Simulation summary

RPBE//r2SCAN+rVV10 predicts that the reaction C2H5S2* → C2H5S* + S* at a full inhibitor layer of 1,2-ethanedithiol (bound by ethanedithiol → C2H5S2* + ½ H2; 6.1 per nm²) on clean Cu(111) (1.48 nm² of surface per supercell) (remark: r2SCAN+rVV10 missed its lab check on layers' densities and losses; the products may lie far above their lowest places) has an E_rxn, adsorbed final state of 0.63 eV. r2SCAN+rVV10 predicts that the reaction N-H* + Ru(EtCp)2 → N-Ru(EtCp)* + EtCpH (Ru(EtCp)2 = bis(ethylcyclopentadienyl)ruthenium) at a full inhibitor layer of phenol (bound by phenol → C6H5O* + H*; 1.7 per nm²), less one molecule per cell, on amorphous Si3N4 with 4.3 NH2 and 4.3 NH per 100 Å² of surface (1.16 nm² of surface per supercell) (remark: not checked against measurements; its edge-sharing tetrahedra may be unusually reactive; one patch of a glass that a learned potential made; the slab has a lower form) has an energy change of reaction from isolated reactants to adsorbed products of 0.72 eV and a reaction energy from the separated reactants to the separated products of 2.16 eV. optB88-vdW//r2SCAN+rVV10 gives the reaction MoCl5 → MoCl4(Cl)* + Cl* (in which the surface's Si-Cl bond parts, with what it took from the surface in brackets) on silicon (100) surface, 2×1 dimer reconstruction, with one chlorine atom on each dimer atom (1.18 nm² of surface per supercell) (remark: not checked against measurements) an energy change of reaction from isolated reactants to adsorbed products of -0.46 eV. HSE06-D3(BJ)//r2SCAN+rVV10 gives the reaction Ru(dmbd)(CO)3 → RuC9H10O3* (in which its C bonds to the surface's O; Ru(dmbd)(CO)3 = tricarbonyl(2,3-dimethylbutadiene)ruthenium) on amorphous InGaZnO4 with 6.9 OH per 100 Å² of surface (1.16 nm² of surface per supercell) (remark: not checked against measurements; one patch of a glass that a learned potential made; the slab has a lower form) an energy change of reaction from isolated reactants to adsorbed products of -0.70 eV. rev-vdW-DF2//r2SCAN+rVV10 predicts that the reaction Ru(CO)3(tmm·H)* + H2 → RuH(CO)3* + tmm·H2 on TiN(111), with a full layer of O in the places of the next N, and H on one O in three, carrying the product of O-H* + Ru(tmm)(CO)3 → O-Ru(CO)3(tmm·H)* (0.93 nm² of surface per supercell) (remark: not checked against measurements; the precursor's own reaction is doubtful; the reference surface relaxed to a lower form) has a reaction energy from the separated reactants to the separated products of 0.95 eV and a ΔE, separated reactants → separated products, annealed surface of -0.06 eV. rev-vdW-DF2//r2SCAN+rVV10 predicts that the reaction [C4H9S]* + MoO2Cl2 → Cl* + [C4H9S]MoO2Cl* at a full inhibitor layer of butanethiol (bound by BuSH → C4H9S* + ½ H2; 6.1 per nm²) on clean W(110) (1.48 nm² of surface per supercell) (remark: not checked against measurements) has an energy change of reaction from isolated reactants to adsorbed products of -0.67 eV and a reaction energy from the separated reactants to the separated products of 2.30 eV. r2SCAN+rVV10 predicts that the reaction Mo(CO)2(NO)* + H2 → Mo(CO)(NO)(H2)* + CO on Cu2O(100) with 5.6 bridging OH per nm² (a model of copper's native oxide), carrying the product of O-H* + Mo(MeCp)(CO)2(NO) → O-Mo(CO)2(NO)* + MeCpH (1.43 nm² of surface per supercell) (remark: not checked against measurements; the reference surface relaxed to a lower form; the surface rearranged as it relaxed) has an energy change of reaction from isolated reactants to adsorbed products of 1.05 eV, a reaction energy from the separated reactants to the separated products of 1.31 eV and an energy cost of desorbing the volatile by-product of 0.26 eV. ωB97M-V//r2SCAN+rVV10 gives the reaction Mo(CO)3(cht·H)* + H2 → MoH(CO)3(cht·H)* + H* (with that H on an atom that held the fragment) on amorphous TiO2 with 4.1 OH per nm², carrying the product of O-H* + Mo(cht)(CO)3 → O-Mo(CO)3(cht·H)* (1.46 nm² cell) (remark: not checked against measurements; one patch of a glass that a learned potential made) an energy change of reaction from isolated reactants to adsorbed products of 0.25 eV.